crystal, system, theory, remark, zero-point correction to the reaction energy (from the separated reactants to the product) [eV]
"bilayer-stepped 4H-SiC(000-1), otherwise H-saturated", "reaction SiCl2(g) → SiCl2* (addition to dangling bonds; the Si atom bridges the two sites) at two neighbouring atoms of a step's edge (bare Si and bare Si), 2.62 nm² supercell", r2SCAN+rVV10, a structure isn't fully relaxed; its electronic state is in doubt, 0.08